DFT-HSE06 predicts that the As<sub>Si</sub>–C<sub>Si</sub> center in Si-I has a (+1/0) level relative to the valence band maximum of 0.66 eV, a (+1/0) level's depth below the conduction band minimum of 0.48 eV, a (0/−1) level relative to the valence band maximum of 0.90 eV and a (0/−1) level's depth below the conduction band minimum of 0.24 eV.